First-principles data

| Crystal | Space group | Functional | Colour CIELAB (L*) | Colour CIELAB (a*) | Colour CIELAB (b*) | Colour CIELAB (C*) |
|---|---|---|---|---|---|---|
| calcium palladium silicide Ca3Pd4Si4 | I-43m, cubic | r2SCAN meta-GGA | 78 | -4 | 12 | 12 |